Calculated properties

1. Al4 N3 P1 [Cm], [010], [100] shear strain component = +2.25%: hybrid DFT (HSE06) mean nearest-neighbour distance 1.953 Å, shortest P–neighbor distance in the first coordination shell 2.187 Å, longest P bond length in the first coordination shell 2.230 Å
2. Cu1 In4 Ni1 [P4/mmm], at a pressure of 3 GPa: DFT (PBEsol) (remark: without LO-TO splitting) highest-frequency Γ mode without LO–TO splitting 210 cm-1
3. Au1 Nb1 Ti2 [Fm3̄m]: hybrid DFT (HSE06) computed energy band gap 0.00 eV
4. Cl4 S3 Sc4 Se1 [Fmm2]: r²SCAN+D3(BJ) max. Γ phonon freq. (computed cell) 342.7 cm-1, E_mix (ref. ScSCl and ScSeCl, both Pmmn) 3.816 meV/atom
5. ordered Sn₀.₅Si₂Ge₁.₅C [Imm2]: GFN1-xTB (tight binding) atomic volume 18.0 A^3/atom
6. TiPdTe4 [P-3m1], on the lattice of PtPdTe4: PBEsol+SOC magnetic moment 0.07 Bohr magnetons per atom
7. MgAl2O4 spinel [Fd-3m]: DSH computed minimum direct band gap 9.046 eV
8. In2AlGaP2Sb2 [Pm]: PET-OMat-S (machine-learned potential) longitudinal sound velocity vl (polycrystalline) 4.338 km/s, polycrystalline transverse sound velocity 2.427 km/s, elastic-constant Debye temperature TD 264.9 K
9. NaBaAgSnTe2S2 [C2]: PET-OMAD-S (machine-learned potential) max. Γ phonon freq. (computed cell) 330.5 cm-1
10. stannite-type Cu₂HgSiTe₄: PET-OMat-S (machine-learned potential) E_f -0.12 eV atom⁻¹
11. As3 B4 P1 [P4̄3m]: DFT (r2SCAN) directionally averaged lattice thermal conductivity κL at 300 K 389.9 W/mK, direction-averaged lattice contribution to the thermal conductivity at 300 K with every element isotopically pure 412.6 W/mK
12. Co1 P1 S1 [Pmn2₁], ε_[100] = +1%, uniaxial: DFT (r2SCAN) strain-induced change in total energy 1.046 meV/atom, σ (uniaxial, tension positive) 2.489 GPa